At the PBEsol level, ordered BaZr0.5Ti0.5O3 (No. 99) shows a CBM effective mass of 0.70 m_e.